DFT results

| Compound | Case | Method | Remark | Calculated minimum vertical band gap [eV] |
|---|---|---|---|---|
| 2H-SiGe | +2.4% biaxial strain in the (10-10) plane, other dimensions held | PBEsol | doubtful: the gap is so narrow that the bands may be crossed or inverted | 0.266 |